First-principles data

According to DFT (r2SCAN), TaRhP (No. 62) (remark: In frozen waves, with the same functional and other k-points, the mode nearest to the one at 48 cm⁻¹ lies at 58, so that frequency is doubtful) has a percentage change in lattice constant a for a volume change of 1% of 0.45, an axial strain ε_b (%) at a volume strain of 1% of 0.28 and a percentage lattice strain Δc/c at 1% volume dilatation of 0.28.